Computed values

| crystal | symmetry | functional | result | lab value |
|---|---|---|---|---|
| TlLi2KCl4 | I422 | r²SCAN+rVV10 | net magnetization 0.00 Bohr magnetons per atom | - |
| Cu(OH)Cl | P21/c | r²SCAN+rVV10 | density 3.85 g cm⁻³; energy above the lowest-energy combination of other phases -8 meV atom⁻¹; cohesive energy 3.58 eV per atom | Cu(OH)Cl (hexagonal): density = 3.78 g/cm³ |